Simulation summary

crystal, symmetry, system, theory, remark, result, experimental value
VW3, Cmmm, "+2.4% biaxial strain in the (010) plane, other dimensions held", DFT (PBEsol), -, minimum optical phonon frequency ω_min at the Γ point (imaginary modes negative) 87.55 cm^-1, -
half-Heusler LuNiBi, -, "-1.5% (001) biaxial strain, out-of-plane dimension fixed", DFT (PBEsol), -, minimum optical phonon frequency ω_min at the Γ point (imaginary modes negative) 134.2 cm^-1, -
Li2MgZrO4, "I-4m2, tetragonal", uniaxial [001] strain of +0.8%, rigid-ion Morse (force field), -, minimum optical phonon frequency ω_min at the Γ point (imaginary modes negative) -153.8 cm^-1, -
Pb2AlTaO6, "P4/mmm, tetragonal", -, SevenNet-l3i5 (machine-learned potential), -, minimum optical phonon frequency ω_min at the Γ point (imaginary modes negative) 20.32 cm^-1, -
ordered In0.75Ga0.25Sb, "P-43m, cubic", -, DFT (PBEsol), doubtful, minimum optical phonon frequency ω_min at the Γ point (imaginary modes negative) 37.44 cm^-1, -
ordered Sc0.6In0.4N, "I4/mmm, tetragonal", -, PET-MAD-S 1.6 (machine-learned potential), -, minimum optical phonon frequency ω_min at the Γ point (imaginary modes negative) 114.0 cm^-1, -
α-Ga, -, "+1% (100) biaxial strain, out-of-plane dimension fixed", DFT (PBEsol), "doubtful: the k-mesh, or the interpolation on it, may be too coarse", minimum optical phonon frequency ω_min at the Γ point (imaginary modes negative) 69.24 cm^-1, -
FePdNi6, P4/mmm, -, PET-OMat-S (machine-learned potential), -, minimum optical phonon frequency ω_min at the Γ point (imaginary modes negative) 129.6 cm^-1, -
In2PN, "R3m, rhombohedral", -, SevenNet-l3i5 (machine-learned potential), -, minimum optical phonon frequency ω_min at the Γ point (imaginary modes negative) 63.28 cm^-1, -
wurtzite CdS, P63mc, -, SevenNet-l3i5+D3(BJ) (machine-learned potential), -, minimum optical phonon frequency ω_min at the Γ point (imaginary modes negative) 34.35 cm^-1, -
MgCdZnS3, "P3m1, trigonal", -, MACE-MPA-0 (machine-learned potential), -, minimum optical phonon frequency ω_min at the Γ point (imaginary modes negative) 49.19 cm^-1, -
Zr2VRu3Si3, Amm2, -, MACE-MPA-0 (machine-learned potential), -, minimum optical phonon frequency ω_min at the Γ point (imaginary modes negative) 112.0 cm^-1, -
NbMoCr2N2, "P4mm, tetragonal", -, PET-OMat-S (machine-learned potential), -, minimum optical phonon frequency ω_min at the Γ point (imaginary modes negative) 128.7 cm^-1, -
AlP, "P63/mmc, hexagonal", -, optB88-vdW, -, minimum optical phonon frequency ω_min at the Γ point (imaginary modes negative) -119.0 cm^-1, -
ordered In0.5Ga0.5N, "P3m1, trigonal", 9 GPa, GFN1-xTB (tight binding), -, minimum optical phonon frequency ω_min at the Γ point (imaginary modes negative) 72.69 cm^-1, -
rutile GeO2, P42/mnm, at 12 GPa, PBEsol+D3(BJ), -, minimum optical phonon frequency ω_min at the Γ point (imaginary modes negative) 102.8 cm^-1, -
NaCuAl2O4, P-6m2, -, SevenNet-l3i5 (machine-learned potential), -, minimum optical phonon frequency ω_min at the Γ point (imaginary modes negative) -117.1 cm^-1, -
YPtGa3, "I-4m2, tetragonal", -, SevenNet-l3i5 (machine-learned potential), -, minimum optical phonon frequency ω_min at the Γ point (imaginary modes negative) -43.93 cm^-1, -
Sc2Te3, -, "sheet, -2% uniaxial strain along a shortest lattice vector", PET-MAD-S 1.6 (machine-learned potential), -, minimum optical phonon frequency ω_min at the Γ point (imaginary modes negative) 46.39 cm^-1, -
wurtz-stannite Li2CdSnS4, -, "biaxial ε_∥ = +3.6%, (001) plane", r2SCAN meta-GGA, -, minimum optical phonon frequency ω_min at the Γ point (imaginary modes negative) 44.76 cm^-1; direction-averaged optical dielectric constant 4.526; directionally averaged long-wavelength refractive index 2.127, -
B1 ZnO, -, "biaxial ε_∥ = -1%, (111) plane", DFT (PBE), -, minimum optical phonon frequency ω_min at the Γ point (imaginary modes negative) 219.7 cm^-1; direction-averaged optical dielectric constant 5.479, "unstrained ZnO (2H, P63mc): electronic permittivity = 3.72"
InAl2Bi3, P3m1, -, PET-MAD-S 1.6 (machine-learned potential), -, minimum optical phonon frequency ω_min at the Γ point (imaginary modes negative) 30.25 cm^-1, -
InPO3, R3m, -, rev-vdW-DF2, -, minimum optical phonon frequency ω_min at the Γ point (imaginary modes negative) 64.51 cm^-1, -
ordered Sc0.25Al0.75N, "Pm-3m, cubic", 4 GPa, r2SCAN meta-GGA, -, minimum optical phonon frequency ω_min at the Γ point (imaginary modes negative) 265.8 cm^-1; direction-averaged optical dielectric constant 5.925; directionally averaged long-wavelength refractive index 2.434; birefringence (n_e − n_o) 0.000, -